{"formula": "H transfer from CH3OH* to Me-amd* to form HMe-amd* and CH3O* on Ru(10-15)", "case": "HMe-amd: N,N'-dimethylacetamidine, Me-amd: N,N'-dimethylacetamidinate", "xc": "r2SCAN+rVV10//rev-vdW-DF2", "remark": "the same calculation in rev-vdW-DF2 missed its lab check; no saddle, as the path falls straight to the products", "barrier along the proposed path, relative to the separately adsorbed reactants [eV]": 0.44}
{"formula": "conversion of adsorbed RhF6 and adsorbed AlI3 into adsorbed RhF5 and adsorbed AlFI3 on Al/Rh-terminated RhAl(110)", "xc": "r2SCAN+rVV10//rev-vdW-DF2", "remark": "the same calculation in rev-vdW-DF2 missed its lab check; no saddle, as the path falls straight to the products; further bonds break past the saddle; the top lies below the separated reactants or products", "barrier along the proposed path, relative to the separately adsorbed reactants [eV]": -1.75}